Within HSE06, the Ti_{i} defect in diamond-cubic germanium (space group Fd-3m, #227) (at the measured lattice, charge +2, spin 1, about C3v symmetry, nucleus: Ge with 4 Ge at 2.44 to 2.52 Å and 1 Ti at 2.92 Å, 2.92 Å from the atom with the most spin, mean of 3 alike) (remark: the isotropic part lacks core polarization) is found to have an isotropic ⁷³Ge hyperfine coupling a of -1.34 MHz and an axial ⁷³Ge hyperfine coupling b (A∥ = a + 2b) of -1.93 MHz.